{"formula": "CH2 adsorbed on the (0001) face of β-Si3N4 carrying 6.0 × 10¹⁴ cm⁻² NH2 and 6.0 × 10¹⁴ cm⁻² NH", "case": "coverage 0.67 per nm², intact", "xc": "r2SCAN+rVV10", "remark": "at best metastable, as a reacted form is lower in r2SCAN+rVV10", "shortest bond from adsorbate C to surface N [Å]": 1.54, "largest change in C-H bond length on adsorption [Å]": 0.020}